{"compound": "B2 RuTi", "system": "(110) facet, d_slab = 8.6 Å", "method": "LDA", "mean density of states in a window of roughly ±0.2 eV centred on E_F [states/eV per atom]": 0.733}
{"compound": "alpha-MoSi2", "system": "(001) facet, d_slab = 3.9 Å", "method": "PBEsol", "surface energy γ [J m-2]": 2.58}
{"compound": "cubic Ni4LuY3Sb4", "space_group": "P-43m, cubic", "method": "PBEsol", "polycrystalline transverse sound velocity [km s⁻¹]": 2.837, "Debye temperature (elastic) [K]": 343.3}
{"compound": "RhCo4", "space_group": "Immm", "system": "(010) surface, 7.0 Å film", "method": "PBEsol", "total magnetic moment per atom [μB/atom]": 1.54}